| formula | symmetry | theory | remark | result |
|---|---|---|---|---|
| Au2Ag2Ga | Cmcm | DFT (PBEsol) | - | formation energy -0.07 eV atom⁻¹ |
| C<sub>6</sub>H<sub>3</sub>Cl<sub>3</sub> | No. 15 | DFT-LDA | - | directionally averaged hole effective mass (harmonic mean) 2.177 mₑ |
| TiRb<sub>2</sub>ClBr<sub>5</sub> | No. 107 | DFT (PBEsol) | without LO-TO splitting | ω<sub>max</sub>(Γ) 320 1/cm |
| Fe<sub>3</sub>ScSr<sub>2</sub>O<sub>9</sub> | No. 164 | DFT (PBEsol) | - | DOS within ~0.4 eV of E<sub>F</sub> 0.353 states/eV per atom; spin polarisation near the Fermi level -56.64 %; maximum site-projected spin moment 2.653 μB |